Calculated properties

Nb2W7C8O2 (R3m) | r2SCAN meta-GGA (remark: the magnetic order is undecided) | net magnetic moment μ 0.0 μ_B/atom
CsNi2B2 (Pmm2) | r2SCAN meta-GGA | density 4.59 g/cm3 | signed distance to the hull of all other phases (positive above) 276 meV per atom | cohesive energy of the solid 4.40 eV/atom | D(EF) 0.46 per eV per atom
α-Sr2GeN2 | r2SCAN meta-GGA | net magnetic moment μ 0.0 μ_B/atom
LaC6N9 (Cmcm) | r²SCAN+U, at the ground state's structure | predicted Ce³⁺ 5d level position below the host CBM 0.49 eV